ScTiFe2Re2 in #44 by SOGGA => computed band gap 0.00 eV